Computed values

CH3C(O)CHC(CH)O(a) → CH3C(O)CHC(C)O(a) + H(a) on the Si-terminated (111) face of CoSi2
functional: harmonic transition-state theory on rev-vdW-DF2
remark: this method missed its lab check on barriers; the surface itself rearranges
log10 of the forward rate constant in s⁻¹ (200 °C): 4.4
log10 of the forward rate constant in s⁻¹ (300 °C): 5.9
log10 of the forward rate constant in s⁻¹ (400 °C): 7.1
log10 of the backward rate constant in s⁻¹ (300 °C, per site at unit coverages): 6.7

wurtzite ZnO doped with 41.7% Cd on the cation sites, σ = 0, Zn28Cd20O48 SQS (one configuration), homogeneous P reversal, wurtzite → h-BN-like → inverted wurtzite
functional: DFT-PBEsol
remark: not checked against measurements
switching barrier: 88.6 meV per formula unit
energy of the reversed state relative to the start, with the dopants left in place: -1.0 meV per formula unit

the reaction 2 Ru(tmm)(CO)3(g) + 3 SiH4(g) → Ru2Si3(s) + 4 C2H2(g) + 6 CO(g) + 8 H2(g), tmm: trimethylenemethane
functional: r2SCAN+rVV10//rev-vdW-DF2
remark: this method missed its lab check, putting depositions too far uphill
electronic reaction energy: 11.30 eV
reaction free energy with each gas at 1 bar (200 °C): 1.63 eV
reaction free energy with each gas at 1 bar (300 °C): -0.14 eV
reaction free energy with each gas at 1 bar (400 °C): -1.91 eV

clean Ru(0001) surface, bis(ethylcyclopentadienyl)ruthenium adsorbed on a full inhibitor layer of butanethiol (bound by BuSH → C4H9S* + ½ H2; 5.7 per nm²), 1.57 nm² slab cell, gas phase at 10 Pa
functional: transition-state theory on rev-vdW-DF2//r2SCAN+rVV10
remark: not checked against measurements; with estimated vibrations
log10 of the equilibrium fractional coverage by the intact molecule, ignoring reactions (250 °C): -10.5

clean W(110) surface, reaction Hf(NMe2)4 → C8H23HfN4* + H* (by C-H scission; Hf(NMe2)4 = tetrakis(dimethylamido)hafnium) at a full inhibitor layer of butanethiol (bound by BuSH → C4H9* + S* + ½ H2; 2.7 per nm²), lateral cell area: 1.48 nm²
functional: r2SCAN+rVV10
remark: not checked against measurements
transition-state energy (relative to the separated reactants): -0.08 eV
activation barrier (from the adsorbed state): 0.81 eV
shift of the transition-state energy by the inhibitor (inhibited less uninhibited surface, each at its best site): 3.53 eV
reaction energy (from the separated reactants to the adsorbed products): -0.42 eV

inward diffusion of F at the Cu(111) surface, 2.0 F atoms/nm², from its most stable site on the surface to that up to 2.15 Å deep
functional: rev-vdW-DF2
remark: not checked against measurements
overall barrier (without zero-point energy): 2.66 eV
zero-point correction to the barrier: 0 eV
rate prefactor (300 °C): 2.1e+12 s⁻¹

the aqueous cleavage of the Si-O bond of Si(OH)3-OSiH3 (a cluster model of SiO2) by water (helped by acetic acid), 3 further explicit waters, etchant at 1 mol/L, associative path
functional: ωB97M-V/SMD//B3LYP-D4
remark: this method missed its lab check; in ωB97M-V/SMD it lies below a neighboring minimum, so is no barrier from that side
Gibbs energy of the third transition state relative to the separated reactants (H transfer, 25 °C): 75.7 kJ/mol

gas-phase ion-pair formation e⁻ + InCl3(NMe3) → InCl3⁻ + NMe3⁺ + e⁻
functional: PBE0-D3(BJ)//ωB97X-D3(BJ)
remark: not checked against measurements
thermochemical threshold energy at 0 K: 6.64 eV

reaction B2* → 2 B* on Al-terminated Al3Ti(110)
functional: harmonic transition-state theory on r2SCAN+rVV10//rev-vdW-DF2
remark: the same calculation in rev-vdW-DF2 missed its lab check on barriers; the surface itself rearranges; the saddle has no imaginary mode on a rigid slab; a lower path, on which other bonds change too, may exist
log10 of the backward rate constant in s⁻¹ (300 °C, per site at unit coverages): 10.3

SiO2 (space group P3121), α-quartz structure, in tension along [10-11], other stresses relaxed
functional: DFT (r2SCAN)
remark: the indices depend on the axes' setting, which may be turned 180° about c from the usual one
true tensile stress (at 1% tensile strain): 0.74 GPa
true tensile stress (at 2.5% tensile strain): 1.79 GPa
true tensile stress (at 5% tensile strain): 3.50 GPa
true tensile stress (at 7.5% tensile strain): 5.89 GPa
true tensile stress (at 8.8% tensile strain): 7.96 GPa
true tensile stress (at 10% tensile strain): 10.4 GPa

Cl/Si(001)-(2×1), reaction Ge2H6(g) + Cl* → GeH3* + GeH3Cl(g) (exchange with a surface group; the two bonds swap partners) at a surface Si atom, 2.36 nm² slab cell
functional: transition-state theory on RPBE//r2SCAN+rVV10
remark: not checked against measurements
log10 of the rate of crossing the barrier in s⁻¹ (from the gas at 1 Torr, per free site, 400 °C): -23.8
log10 of the rate of crossing the barrier in s⁻¹ (from the gas at 1 Torr, per free site, 600 °C): -18.0
log10 of the rate of crossing the barrier in s⁻¹ (from the gas at 1 Torr, per free site, 800 °C): -14.3
log10 of the rate of crossing the barrier in s⁻¹ (from the gas at 1 Torr, per free site, 1000 °C): -11.7

vapor-phase W(CO)2 splitting into neutral W(CO) and CO fragments
functional: r2SCAN-D4//ωB97X-D3(BJ)
remark: not checked against measurements; a ground state's spin is unsure
bond dissociation energy at 0 K: 2.46 eV

N on O's site in amorphous InGaZnO4 (cooled at 270 K/ps), at an O site originally bonded to Ga at 1.84 Å, Zn at 1.98 Å, Zn at 2.15 Å, In at 2.20 Å
functional: HSE06 (relaxed in HSE06)
remark: a learned potential made the glass; not checked against measurements, and a related check on crystals missed; one site in one model
transition level below conduction band (+1/0): 1.32 eV
transition level below conduction band (0/-1): 1.05 eV
transition level above valence band (+1/-1): 1.36 eV
transition level above valence band (+1/0): 1.22 eV
transition level above valence band (0/-1): 1.49 eV

clean Si(001)-(2×1) with a top layer of Ge, reaction N (adatom) + Ge (top layer) → N (top layer) + Ge (adatom) (an adatom's exchange into the top layer), 2.36 nm² slab cell
functional: transition-state theory on r2SCAN+rVV10
remark: not checked against measurements
log10 of the rate constant of crossing the barrier in s⁻¹ (400 °C): 10.0
log10 of the rate constant of crossing the barrier in s⁻¹ (600 °C): 10.5
log10 of the rate constant of crossing the barrier in s⁻¹ (800 °C): 10.9
log10 of the rate constant of crossing the barrier in s⁻¹ (1000 °C): 11.1

an isolated pair of neutral C and N atoms, lowest electronic state found, relative to the separate atoms
functional: scalar-relativistic Hartree-Fock
remark: not checked against measurements
interaction energy (0.25 Å apart): 663.7 eV
interaction energy (0.3 Å apart): 447.1 eV
interaction energy (0.35 Å apart): 317.5 eV
interaction energy (0.4 Å apart): 235.3 eV
interaction energy (0.45 Å apart): 179.0 eV
interaction energy (0.5 Å apart): 133.6 eV

gaseous B(OH), name: hydroxoboron
functional: ωB97M-V//ωB97X-D3(BJ)
change in the cation's energy on relaxing from the neutral's geometry: -0.26 eV